DFT results

The etch step (*Si)SiF3 + HF(g) + HF(g) → *SiH + HF(g) + SiF4(g) (HF breaking the last Si-Si back bond, with a second HF as the proton's relay; once the site has reacted with 2 HF) on (110)-oriented silicon in which every top surface atom carries one H atom (supercell cross-section 1.25 nm²) was studied in rev-vdW-DF2//r2SCAN+rVV10 (remark: not checked against measurements), where its co-adsorption energy of both molecules before reaction (negative if bound) equals -0.59 eV.

the reaction H2* → 2 H* on Al-terminated Al3Ti(110) was studied in RPBE//rev-vdW-DF2 (remark: not checked against measurements), where its reaction energy (each species adsorbed separately) equals 0.02 eV.

Within r2SCAN+rVV10//rev-vdW-DF2, cyclo[CH2CH2CH2CH2CH2]* → cyclo[CH2CH2CH2CH2CH]* + H* on Si-terminated tetragonal MoSi2(112) (remark: the same calculation in rev-vdW-DF2 missed its lab check) is found to have an activation barrier from the adsorbed reactant of 1.17 eV and an energy of the transition state relative to the gas-phase reactant of 0.74 eV.

The reaction O-H* + Ru(dmbd)(CO)3 → O-Ru(CO)3(dmbd·H)* (Ru(dmbd)(CO)3 = tricarbonyl(2,3-dimethylbutadiene)ruthenium) on hydroxylated monoclinic ZrO2(-111), with 4.5 bridging OH per nm² (1.33 nm² cell) was studied in r2SCAN+rVV10 (remark: this method missed its lab check on barriers; a higher saddle may lie on the way; a lower path may exist), where its activation barrier (from the adsorbed state) equals 1.55 eV and its transition-state energy (relative to the separated reactants) equals 0.60 eV.

gaseous ReF6 was studied in PBE0-D3(BJ) (remark: spin-orbit coupling is treated only roughly), where its dipole moment equals 0.00 D, its HOMO energy equals -8.78 eV, its calculated HOMO-LUMO gap equals 2.84 eV, its zero-point energy equals 34.8 kJ/mol, its standard entropy at 298 K equals 370 J/(mol K) and its harmonic wavenumber of the strongest infrared band equals 731 cm-1.

the gas-phase reaction Mn(SiH3)(CO)5 → Mn(SiH3)(CO)4 + CO was studied in ωB97M-V//PBE0-D3(BJ) (remark: this method missed its lab check), where its bond dissociation enthalpy at 298 K equals 171.9 kJ/mol, its Gibbs energy of reaction at 298 K and 1 bar equals 127 kJ/mol, its Gibbs energy of reaction at 500 K and 1 bar equals 94 kJ/mol and its Gibbs energy of reaction at 700 K and 1 bar equals 62 kJ/mol.

the aqueous cleavage of the Hf-O bond of Hf(OH)3-OHf(OH)3 (a cluster model of HfO2) by H2O2 (keeping its O-O bond) (3 further explicit waters, etchant at 1 mol/L, a path on which the metal first binds the new group) was studied in r2SCAN-D4/SMD//B3LYP-D4 (remark: this method missed its lab check; the metal has fewer neighbors than in many solids, so may react far more easily than its film; the metal may hold too few waters; ωB97M-V's barriers on metals are below measured ones; forms with a further bridge, which can be much lower, were left out), where its Gibbs energy barrier at 25 °C (largest rise from the reactants or any minimum reached first) equals 48.6 kJ/mol and its log10 of the Eyring rate per bond in s⁻¹ (25 °C, 1 mol/L of etchant) equals 4.3.

The reaction Si-O + HF → Si-F + H-O of one molecule with one Si-O bond in non-crystalline Al2SiO5 (at one 1.7 Å bond picked as typical, with the attacked Si bonded to 4 O, and the leaving O to 2 Si and 1 Al at angles of 92° and 139° to the bond, with the molecule beside it, before it reacts) was studied in r2SCAN+rVV10 (remark: a learned potential made the glass; other bonds change too), where its distance from the attacked Si to the leaving O equals 1.67 Å, its distance from the attacked Si to the molecule's F equals 4.43 Å, its distance from the molecule's F to the transferred H equals 1.06 Å and its distance from the leaving O to the transferred H equals 4.06 Å.

Within LDA, a 5-layer stack of BN in Ab Bc Ab Bc Ab stacking (sites lettered from the bottom, anions in capitals) (remark: not checked against measurements) is found to have a valence band maximum relative to the vacuum above of -6.134 eV and a conduction band minimum relative to the vacuum above of -1.949 eV.

Within PBE0-D3(BJ)//ωB97X-D3(BJ), the gas-phase ion-pair formation e⁻ + Ru(C2Me2)(CO)3 → Ru(CO)3⁻ + MeC≡CMe⁺ + e⁻ (C2Me2: 2-butyne) (remark: not checked against measurements) is found to have a thermochemical threshold energy at 0 K of 9.30 eV.

Within B2GP-PLYP-D3(BJ)//ωB97X-D3(BJ), dissociative electron attachment to gas-phase Si(CF3)2 producing Si(CF3)⁻ and CF3 (remark: not checked against measurements) is found to have a thermochemical threshold energy at 0 K of 1.05 eV.

Within DD-RSH-CAM, Ta_i in zinc-blende indium phosphide [F-43m] (remark: a lower state may be missing; a charge may not be stable; this method missed its lab check on levels) is found to have a zero phonon line (electron capture at charge +3) of 0.79 eV.

Within PBEsol on HSE06 geometries, an O vacancy with added 2 H (charge +4; 2.0 Å into the amorphous In3GaZn2O8 from the interface; nearest its centre are H at 1.1 Å, O at 1.1 Å and H at 1.3 Å) in a stack of a-Al2O3-coated a-In3GaZn2O8 (remark: atoms' shifts narrowly missed their lab check; one small model of the interface; includes a wider rearrangement of the stack; the passivant doesn't stay bonded at the defect) is found to have an initial-state O 1s binding-energy shift caused by the defect (one atom 1.1 Å from the defect's centre) of 1.58 eV, an initial-state O 1s binding-energy shift caused by the defect (one atom 1.8 Å from the defect's centre) of 2.21 eV, an initial-state Zn 2p binding-energy shift caused by the defect (one atom 2.4 Å from the defect's centre) of 0.98 eV, an initial-state O 1s binding-energy shift caused by the defect (one atom 2.6 Å from the defect's centre) of 0.71 eV, an initial-state In 3d binding-energy shift caused by the defect (one atom 2.7 Å from the defect's centre) of 1.72 eV and an initial-state O 1s binding-energy shift caused by the defect (one atom 2.7 Å from the defect's centre) of 1.02 eV.

dissociative ionization of gaseous BOF into BF + O⁺ + 2 e⁻ by electron impact was studied in PBE0-D3(BJ)//ωB97X-D3(BJ) (remark: not checked against measurements), where its thermochemical threshold energy at 0 K equals 21.28 eV.

Within transition-state theory on ωB97M(2)//PBE0-D3(BJ), the gas-phase reaction Rh(thd)3 + NH3 → Rh(NH2)(thd)2 + Hthd (thd: 2,2,6,6-tetramethyl-3,5-heptanedionato) (remark: not checked against measurements; the saddle lies below the separated products; a lower saddle may have been missed; the barrier from the reactants' complex may be much higher) is found to have a log10 of the rate per molecule in s⁻¹ under 100 Pa of the co-reactant (200 °C) of -11.0, a log10 of the rate per molecule in s⁻¹ under 100 Pa of the co-reactant (300 °C) of -8.6 and a log10 of the rate per molecule in s⁻¹ under 100 Pa of the co-reactant (400 °C) of -7.0.

Within rev-vdW-DF2//r2SCAN+rVV10, the reaction [C4H12NSi]* + Ru(dmbd)(CO)3 → [C4H12NSi]Ru(dmbd)(CO)2* + CO (Ru(dmbd)(CO)3 = tricarbonyl(2,3-dimethylbutadiene)ruthenium) at a full inhibitor layer of bis(dimethylamino)dimethylsilane (bound by SiMe2(NMe2)2 + H* → SiC4H12N* + C2H7N; 2.1 per nm²), less one molecule per cell, on amorphous SiO2 with 4.1×10¹⁴ OH/cm² (simulation cell cross-section 1.45 nm²) (remark: not checked against measurements; one patch of a glass that a learned potential made; the reference layer relaxed to a lower form; the slab has a lower form) is found to have a reaction energy (from the separated reactants to the adsorbed products) of 0.84 eV and a reaction energy (from the separated reactants to the separated products) of 1.01 eV.

Within LDA on r2SCAN+rVV10 geometries, an isolated slab with 7 metal-atom layers built from bulk antipolar Pbca HfO2 in the (210) orientation (Miller indices referred to a 10.0 × 5.2 × 5.0 Å cell, clean surface) (remark: not checked against measurements) is found to have a surface energy (mean of both faces) of 2.00 J/m2, an energy relative to the bulk monoclinic (P21/c) phase of 677.0 meV per cation, an energy of the crystal that it was cut from relative to the bulk monoclinic (P21/c) phase of 28.9 meV per cation and a magnitude of the difference between its faces' vacuum levels of 0.11 eV.

the gas-phase reaction SiMe3(NHSiMe3) → SiMe2(NHSiMe3) + Me was studied in a collision-limit estimate on CCSD(T)//PBE0-D3(BJ) (remark: not checked against measurements), where its log10 of an upper bound on the high-pressure rate constant in s⁻¹ (200 °C) equals -23.4, its log10 of an upper bound on the high-pressure rate constant in s⁻¹ (300 °C) equals -16.0 and its log10 of an upper bound on the high-pressure rate constant in s⁻¹ (400 °C) equals -10.9.

Within r2SCAN, Pt diffusing interstitially in zirconium nitride [Fm-3m] is found to have a Bader charge of Pt (in the lowest state) of -1.44 e, a magnetic moment of Pt (in the lowest state) of 0.0 μB, a relaxation volume (in the lowest state) of 27.7 Å³, a shortest Pt-N distance (in the lowest state) of 2.02 Å and a shortest Pt-Zr distance (in the lowest state) of 2.45 Å.

Ir_i in sapphire (alumina) (total magnetic moment 0 μB for q = +3 and 1 μB for q = +2, metastable configuration at q = +3) was studied in r2SCAN (remark: the same atoms are lower as another defect; the carrier changes its orbital on the way; from an extrapolated curve; such barriers missed their lab check, and real ones can be far lower), where its classical capture barrier from the configuration-coordinate curves (electron capture at charge +3) equals 0.59 eV.

P42/nmc ZrO2 with 6.25 cation% Ge layered plane by plane into adjacent cation planes normal to the polar phase's b-axis (fully relaxed Zr30Ge2O64 supercell) was studied in PBEsol (remark: the same calculation in r2SCAN+rVV10 missed its lab check), where its mean static permittivity (at fixed strain) equals 37.1, its lowest principal static permittivity (at fixed strain) equals 22.4, its middle principal static permittivity (at fixed strain) equals 42.1 and its highest principal static permittivity (at fixed strain) equals 46.8.

gaseous TeI2 (name: tellurium diiodide) was studied in ωB97M-V//ωB97X-D3(BJ), where its change in the cation's energy on relaxing from the neutral's geometry equals 0.00 eV and its change in the anion's energy on relaxing from the neutral's geometry equals -1.23 eV.

Within RPBE, the Σ39 (111) twist grain boundary in fcc Cu (remark: not checked against measurements) is found to have a work of separation of 1.91 J/m².

Within RPBE on r2SCAN+rVV10 geometries, Ca adatom on substrate-free graphene with a V_2 (divacancy) defect (remark: the same calculation in r2SCAN+rVV10 missed its lab check) is found to have a binding energy (at its deepest site, against the free atom, positive if bound) of 2.31 eV, an energy relative to the free atom (at the transition state for passing through) of 1.20 eV, an energy relative to an adatom on the pristine sheet (at its deepest site) of -1.96 eV and an energy relative to an adatom on the pristine sheet (at the transition state for passing through) of 1.55 eV.